Calculated properties

Task: estimate the r²SCAN result for Hf at the bcc Mo Σ13 (431)[-111] symmetric tilt boundary (substitutional at the most open Mo site, one solute per 1.01 nm²) (remark: this method missed its lab check).
Answer: E_seg vs. substitutional solute in bulk Mo (E_seg < 0: segregation favored) -0.74 eV